First-principles data

At the rev-vdW-DF2 level, the GaRu<sub>3</sub>Ti<sub>2</sub>(10-10) surface (P-3m1, trigonal) (7.4 Å film) (remark: doubtful: it includes the strain energy of another functional's geometry) shows a γ<sub>surf</sub> of 2.82 J/m².
At the BEEF-vdW level, CSiSn<sub>14</sub> (I-42m, tetragonal) (remark: doubtful: it includes the strain energy of another functional's geometry) shows a formation energy from the elements of 0.25 eV atom⁻¹.
At the r²SCAN level, a vanadium atom occupying a tin lattice site in dolomite-type B<sub>2</sub>BaO<sub>6</sub>Sn (1 in 4) shows a substitution energy of -1.83 eV.
At the PBEsol level, a neutral vacant selenium site (site 4 of 4) in CdMg<sub>4</sub>Se<sub>6</sub>Zn (P2/m, monoclinic) (24-atom cell, from the pure elements) (remark: doubtful) shows a defect formation enthalpy ΔH<sub>f</sub> of 3.49 eV.
At the SG4 level, BeOsSi (I4mm, tetragonal) shows an incompressibility of 261 GPa.
According to RS-DDH, a zirconium atom occupying a calcium lattice site in K2NiF4-type Ca<sub>2</sub>O<sub>4</sub>Si (1 in 10) has a calculated maximum gap around the Fermi energy of 4.475 eV and a calculated energy separation between the highest filled and lowest empty states of 2.451 eV.
At the HSE06 level, the La<sub>4</sub>Sc(1 1 0) surface (I4/mmm, tetragonal) (10.2 Å film) shows a calculated band gap E<sub>g</sub> of 0.00 eV.
At the r²SCAN level, the (0001) surface of Pt2AuAg3 (P-3m1) (7.1 Å film) shows a density of states N(E) averaged over approximately E<sub>F</sub> ± 0.2 eV of 0.404 states/eV per atom.
According to PBEsol, Ba<sub>3</sub>Sr<sub>4</sub> (I4/mmm, tetragonal) has a density of states N(E) averaged over approximately E<sub>F</sub> ± 0.4 eV of 1.380 states/eV per atom.
At the rev-vdW-DF2 level, C<sub>4</sub>F<sub>4</sub>N<sub>4</sub>S<sub>3</sub>SeSn<sub>4</sub> (Pm, monoclinic) shows a formation energy from the elements of -0.65 eV atom⁻¹.
At the optPBE-vdW level, a calcium atom occupying a lanthanum lattice site in LaSSbZn (R-3m, rhombohedral) (1 in 8) shows a substitution energy of 1.17 eV.
According to LAK, MoSi<sub>2</sub>V<sub>2</sub> (P4/mbm, tetragonal) (remark: doubtful: it includes the strain energy of another functional's geometry) has a formation energy from the elements of -0.43 eV atom⁻¹.
At the LDA level, IrLi<sub>2</sub>Na<sub>2</sub>O<sub>4</sub> (C2/m, monoclinic) shows a largest on-site spin moment of 0.578 Bohr magnetons.
At the HSE06 level, Br<sub>3</sub>K (R-3m, rhombohedral) shows a formation energy from the elements of -1.01 eV atom⁻¹.
According to r2SCAN+D3(BJ), BiGaSe<sub>2</sub>Te (P3m1, trigonal) has a mean atomic volume of 26.9 Å³ per atom.
At the SevenNet-l3i5+D3(BJ) (machine-learned potential) level, the Ag<sub>2</sub>F<sub>5</sub>Pd(1 1 0) surface (C2/c, monoclinic) (9.6 Å film) shows a γ<sub>surf</sub> of 0.42 J/m².
According to HSE12, the CoCu<sub>2</sub>O<sub>2</sub>S<sub>2</sub>Sr<sub>2</sub>(1 0 0) surface (I4/mmm, tetragonal) (5.7 Å film) (remark: doubtful) has a calculated band gap E<sub>g</sub> of 1.31 eV.
According to r2SCAN+D3(BJ), a 2D sheet of BBiCaS<sub>4</sub> (C2/m, monoclinic) (2 layers) has a direction-averaged hole mass m<sub>h</sub> (harmonic mean) of 0.577 mₑ.
At the LDA level, a bromine atom occupying a tellurium lattice site in Te<sub>2</sub>Zr<sub>3</sub> (I4/mmm, tetragonal) (1 in 10) shows a density of states N(E) averaged over approximately E<sub>F</sub> ± 0.4 eV of 0.720 states/eV per atom.
According to r2SCAN+SOC, a neutral Nb-on-Ta antisite in TaNb2W3C3 (P3m1) (36-atom cell, from the pure elements) has a defect formation enthalpy ΔH<sub>f</sub> of 0.13 eV.
At the optPBE-vdW level, a tungsten atom occupying a cobalt lattice site in B2 CoFe (1 in 16) shows a density of states N(E) averaged over approximately E<sub>F</sub> ± 0.4 eV of 1.016 states/eV per atom, a spin polarization near E<sub>F</sub> of -57.73 %, a total spin magnetic moment of the cell of 65.62 Bohr magnetons and a largest on-site spin moment of 2.634 Bohr magnetons.
According to PBEsol, a cobalt atom occupying a copper lattice site in AtCuO<sub>2</sub>Sr<sub>2</sub> (R-3m, rhombohedral) (1 in 4) has a total spin magnetic moment of the cell of 2 Bohr magnetons and a largest on-site spin moment of 1.692 Bohr magnetons.
At the PBEsol level, a titanium atom occupying a zirconium lattice site in NZn<sub>3</sub>Zr<sub>3</sub> (Fd-3m, cubic) (1 in 12) shows a density of states N(E) averaged over approximately E<sub>F</sub> ± 0.4 eV of 0.661 states/eV per atom.
According to HSE12s, the AgNi<sub>2</sub>Sn<sub>4</sub>(10-11) surface (R-3m, rhombohedral) (10.9 Å film) has a density of states N(E) averaged over approximately E<sub>F</sub> ± 0.2 eV of 0.338 states/eV per atom.